Computed values

Rh2CdHg3 in Cmmm (-1.5% uniaxial strain along [010]) was studied in HISS+SOC, where its calculated band gap equals 0.00 eV.
Mg3PtAl3Ge2 in P-62m was studied in PET-OMAD-S (machine-learned potential), where its volume equals 17.4 Å³ per atom.